DFT results

compound & system & theory & remark & minimum bond distance r$_{min}$(O–Al) [Å] & longest O–Al bond [Å] \\
\hline
bare α-Al2O3(0001) & surface O atom (bonded to 5 Al; 2.1 Å below the adsorbate-free surface's top heavy atom; one of 3 alike) beside reacted SiMeCl3 (split into CH3Cl2Si (on Al and O) and Cl (on Al)), coverage 0.73 per nm² & r2SCAN+rVV10 & other products may be lower & 1.88 & 2.26 \\